Simulation summary

Sr2HfSe4 (Pbam) / r2SCAN meta-GGA / mean atomic volume: 28.4 Å³ per atom
ScIn2N3 (Cmc21), in the ScGa2N3 lattice / DD-r2SCANH / calculated lowest direct bandgap: 2.963 eV
chalcopyrite ZnSnN2 (I-42d), 7.5 GPa / HSE06 hybrid DFT / calculated lowest direct bandgap: 1.372 eV
PdNiSn (P42/mmc) / DFT (PBEsol) (remark: without LO-TO splitting) / highest optical phonon frequency at Γ: 282 cm-1
VInSbF6 (P3), ε_biax = +2% in the (0001) plane / PBEsol+U+SOC / net magnetization: 0.33 Bohr magnetons per atom
ordered Hf0.5Zr0.5Se0.5Te1.5 (Cm) / r2SCAN+D3(BJ) / electronic DOS in a window of about ±0.4 eV centered on the Fermi energy: 0.176 states/eV per atom
ordered LaRuGe0.5Si0.5 (P4mm), 4 GPa / CHGNet 0.3.0 (machine-learned potential) / mean atomic volume: 20.7 Å³ per atom
TiCo4Ga (F-43m) / DFT (PBEsol) / mean atomic volume: 11.6 Å³ per atom
ordered Hf0.5Ti0.5Mo (P4/mmm) / WC / mean atomic volume: 16.6 Å³ per atom
NbW4Mo (C2/m) / MACE-MPA-0 (machine-learned potential) / mean atomic volume: 16.3 Å³ per atom
ordered In0.75Ga0.25As0.75Sb0.25 (Pm), -0.75% axial strain in the [001] direction / SOGGA11 (remark: without LO-TO splitting) / highest optical phonon frequency at Γ: 242 cm-1
Ta3C2 (R-3c) / r2SCAN+SOC / mean atomic volume: 12.8 Å³ per atom
ordered Cd0.5Zn0.5S (P3m1), ε_biax = +1% in the (0001) plane / r2SCAN meta-GGA / strain perpendicular to the (0001) plane: -0.762 %
Ca2N2F (C2/c) / DFT (PBEsol) / calculated band-gap energy: 0.00 eV
K2TiH6 (P-62m), in the K2HfH6 lattice / DFT (PBEsol) (remark: doubtful: two programs disagree under PBEsol; without LO-TO splitting) / highest optical phonon frequency at Γ: 1382 cm-1
AgCu2Br4 (I-4), in the AgCu2I4 lattice / DFT (PBEsol) / lowest q = 0 optical phonon frequency ν_opt (minus sign if imaginary): 39.52 cm-1